Simulation summary

Task: estimate the r²SCAN+U, with Eu²⁺ and U = 5 eV result for EuSiSe3 (space group No. 2).
Answer: r2SCAN+U energy of the lowest unoccupied 4f state 10.0 eV and uppermost filled 4f level position calculated with r2SCAN + Hubbard U -0.5 eV